Calculated properties

According to r²SCAN, a (100)-oriented LuAu₃ surface [Pmmn] (9.8 Å film) has a mean distance to the nearest neighbour of 2.919 Å, a distance between the film's outermost nuclei of 7.612 Å and a shortest distance between two atoms of 2.901 Å.
According to HISS, TaNiRh [C2] (remark: doubtful: the cell and its end members may not have kept one structure) has an energy of mixing from TaRh2 and TaNi2 in the Immm structure of -78.82 meV/atom.
At the r²SCAN level, a neutral V_Bi center in Ca₂SnBi₄ [I4/mmm] (28-atom cell) shows a mean outward shift of the defect site's first shell of neighbours of -0.019 Å and a largest shift of a host atom of 0.104 Å.
According to HSE06, a Cl_I center in Rb₃OI [Pm3̄m] (1 in 7) has a computed widest gap near the Fermi level of 1.704 eV and a computed gap between filled and empty levels of 1.704 eV.
At the BEEF-vdW level, a (101̄1)-oriented CoCu₆ surface [R3̄m] (10.8 Å film) shows a density of states within about 0.2 eV of the Fermi level of 0.478 states/eV per atom, a spin polarisation near the Fermi level of -37.06 % and a largest spin moment on one atom of 1.686 μB.
According to r²SCAN, a La_Lu center in LuVO₄ [C2/c] (1 in 4) has a substitution energy of 0.05 eV.
At the r²SCAN+SOC level, a (101̄0)-oriented ordered W₀.₆₂₅Mo₀.₃₇₅ surface [R32] (8.2 Å film) (remark: doubtful: it includes the strain energy of another functional's geometry) shows a surface energy of 3.62 J/m².
At the HSE12s level, a (010)-oriented Y₃RhPd₂In₂Sn surface [Amm2] (19.7 Å film) (remark: doubtful: it includes the strain energy of another functional's geometry) shows a surface energy of 1.38 J/m².
According to PBEsol+DMFT, a neutral Br interstitial in RbVOBr4 [C2] (28-atom cell) has a largest lasting moment of a d shell in the paramagnet of 1.071 μB and a largest instantaneous moment of a d shell of 1.793 μB.
According to optPBE-vdW, a neutral Ta vacancy (14-fold site) in Ta8W [I4/mmm] (27-atom cell) has a density of states within about 0.4 eV of the Fermi level of 1.220 states/eV per atom.
According to GGA-PBEsol, a Zn_Al center in ScW₂Al₄ [I4/mmm] (1 in 16) has a density of states within about 0.4 eV of the Fermi level of 0.457 states/eV per atom.
At the r²SCAN level, Au substituting for Ru in RuRh2Ga3 [P-3m1] (16.7% Au) shows a density of states within about 0.4 eV of the Fermi level of 0.230 states/eV per atom.
At the GLLB-SC level, chalcopyrite CdSiAs₂ shows a hole mass (harmonic mean over directions) of 0.161 m_e.
According to Hartree-Fock, FrCsMn₂Br₆ [P6̄m2] (remark: not the ground state; doubtful: it includes the strain energy of another functional's geometry) has an energy of mixing from FrMnBr3 and CsMnBr3 in the P63/mmc structure of 2.204 meV/atom.
According to DD-r²SCANH, N substituting for O (site 4 of 6) in CdZn2O3 [Pm] (4.17% N) has a computed widest gap near the Fermi level of 1.901 eV, a computed gap between filled and empty levels of 1.901 eV, a net spin moment of the cell of 1 μB and a largest spin moment on one atom of 0.652 μB.
According to M05-2X, an O_S center (site 2 of 7) in Ag₄HgGe₂S₇ [Cc] (1 in 14) has a computed widest gap near the Fermi level of 4.067 eV and a computed gap between filled and empty levels of 4.067 eV.
According to HSE06, a (101̄0)-oriented Sr₂Ag₆Sn surface [P3̄m1] (10.3 Å film) has a work function of 2.76 eV.
At the vdW-DF-cx level, a (100)-oriented NiFe surface [P4/nmm] (3.7 Å film) shows a net moment of 1.72 μB per atom.
According to r²SCAN+SOC, a neutral Nb_W center in ordered NbW₀.₅Mo₀.₅ [P4/mmm] (32-atom cell, from the pure elements) has a defect formation energy of 0.02 eV.
At the HSE06+D3 level, a nanosheet of PdSe₆I₂ [P1̄] (2 layers) shows a cleavage energy of 0.24 J/m².
At the GGA-PBEsol level, CrPd₆Sn [P4/mmm] shows a density of states within about 0.4 eV of the Fermi level of 0.913 states/eV per atom, a spin polarisation near the Fermi level of 46.19 % and a largest spin moment on one atom of 2.835 μB.
At the r²SCAN level, a F_O center (site 4 of 4) in LaBiO₄ [P2₁/c] (1 in 16) (remark: doubtful: the moment doesn't fit the electron count, so bands are partly filled on this k-mesh) shows a net spin moment of the cell of 0.502 μB and a largest spin moment on one atom of 0.075 μB.
According to GGA-PBEsol, YNi₂B₂C [I4/mmm] has an energy of formation of -0.56 eV per atom.
At the AM05 level, a (100)-oriented TaRh₂Ni surface [I4/mmm] (5.8 Å film) shows a work function of 4.26 eV.